With GFN1-xTB (tight binding), we obtain for a neutral S vacancy defect (site 5 of 7) in ordered WS$_{1.75}$Se$_{0.25}$ in P3m1 (48-atom cell) a computed largest spacing between adjacent energy levels near the Fermi level of 0.292 eV and a computed gap between the highest occupied and lowest unoccupied levels of 0.292 eV.